LaAgAl4Ge2(10-10) slab (space group R-3m, rhombohedral), 3.7 Å thin film | DFT-HSE06 | theoretical band gap: 0.00 eV
TiNiCu2, (001) slab, thickness ≈ 10 Å, indexed as {001} in the underlying tetragonal cell | DFT-PBEsol | density of states within about 0.2 eV of the Fermi level: 0.697 states/eV per atom
Mn2TiS4 (space group C2/m, monoclinic) | SevenNet-l3i5 (machine-learned potential) | shear modulus (Hill average): 47.38 GPa | Young's modulus (Hill average): 115.0 GPa | Poisson's ratio (Hill average): 0.214 | longitudinal speed of sound in a polycrystal: 5.467 km/s | transverse speed of sound in a polycrystal: 3.297 km/s | elastic Debye temperature: 434.7 K
CoMn2S4 (space group C2/m, monoclinic) | DFT-r2SCAN (remark: not the ground state; doubtful: the cell isn't fully relaxed) | density of states within about 0.4 eV of the Fermi level: 0.404 states/eV per atom | spin polarisation near the Fermi level: 86.49 % | largest spin moment on one atom: 3.798 μB
BaTaSe3(10-10) slab (space group P6_3/mmc, hexagonal), 12.3 Å thin film | DFT-PBEsol | surface energy: 0.24 J/m²
CrAuF6 (space group R-3, rhombohedral), substitutional nickel impurity at the chromium site, 1 out of 4 | PBEsol+SOC (remark: doubtful: the moment doesn't fit the electron count, so bands are partly filled on this k-mesh) | net spin moment of the cell: 7.72 μB | largest spin moment on one atom: 1.950 μB | largest orbital moment on one atom, in size: 0.226 μB
Cs3IrO4 (space group I4/mmm, tetragonal), substitutional chlorine impurity at the oxygen site, 1 out of 16 | DFT-PBEsol (remark: doubtful) | substitution energy: 0.00 eV
β′-NbRu | rVV10 | density of states within about 0.4 eV of the Fermi level: 1.143 states/eV per atom
Ca3VN3 (space group Cmcm, orthorhombic), substitutional cobalt impurity at the vanadium site, 1 out of 4 | TM | net spin moment of the cell: 2 μB | largest spin moment on one atom: 1.362 μB
LaCuAlSi2(100) slab (space group I-4m2, tetragonal), 4.1 Å thin film | DFT-HSE06 (remark: doubtful: it includes the strain energy of another functional's geometry) | surface energy: 1.23 J/m²
CoPd (space group P-6m2, hexagonal), substitutional nickel impurity at the palladium site (site 1 of 2), 6.25% Ni doping | DFT-PBEsol | lattice constant a: 2.635 Å | lattice constant c: 16.77 Å | mean distance from the doped site to its 12 nearest neighbours: 2.633 Å | change in volume per atom: -1.126 %
ZrS3 (space group P2_1/m, monoclinic), 2D form, 2 layers thick | rev-vdW-DF2 | electron affinity: 5.06 eV
Cd4Hg2SSe5 (space group R3, rhombohedral), neutral mercury vacancy (site 2 of 2), 24 atoms/cell | BEEF-vdW (remark: doubtful: the moment doesn't fit the electron count, so bands are partly filled on this k-mesh) | theoretical widest gap near the Fermi level: 0.381 eV | theoretical gap between filled and empty levels: 0.000 eV
RhTeS2(11-20) slab (space group R-3m, rhombohedral), 7.1 Å thin film | DFT-HSE06 | theoretical band gap: 0.00 eV
Nb6FeSn2 (space group P31m), Cd substituting for Sn, 1 in 6 | mBEEF (remark: doubtful: it includes the strain energy of another functional's geometry) | substitution energy: 1.60 eV
CaMgNbN3 (space group C2, monoclinic) | DFT-HSE06 (remark: doubtful: it includes the strain energy of another functional's geometry) | energy of mixing from Ca2NbN3 and Mg2NbN3 in the C2/c structure: 72.66 meV/atom
Mg14ZnSi (space group P-6m2), neutral Mg vacancy (next to 10 Mg and 2 Si), 32-atom cell | HISS | density of states within about 0.4 eV of the Fermi level: 0.339 states/eV per atom
YCuSTe (space group P2_1/c, monoclinic) | DFT-PBEsol | theoretical band gap: 0.48 eV
IrF3 (space group R-3c), (11-20) surface, 9.9 Å film | DFT-HSE06 | theoretical smallest direct gap: 2.182 eV
TiNi2Al (space group P6_3/mmc, hexagonal), neutral titanium vacancy, 32 atoms/cell | DFT-r2SCAN | mean outward shift of the defect site's first shell of neighbours: 0.024 Å | largest shift of a host atom: 0.102 Å
Au2Ag3Cu2 (space group Cmmm), (100) surface, 10.2 Å film | DFT-r2SCAN | density of states within about 0.2 eV of the Fermi level: 0.299 states/eV per atom
W5Ag3(100) slab (space group Immm, orthorhombic), 8.3 Å thin film | DFT-r2SCAN | surface energy: 2.60 J/m²
TiWRu3Co3 (space group P4mm, tetragonal) | DFT-r2SCAN | lattice constant a: 3.700 Å | lattice constant c: 7.410 Å
Ca4NBiSe (space group Cmcm, orthorhombic), substitutional tellurium impurity at the bismuth site, 1 out of 4 | DFT (LDA) | theoretical widest gap near the Fermi level: 0.842 eV | theoretical gap between filled and empty levels: 0.000 eV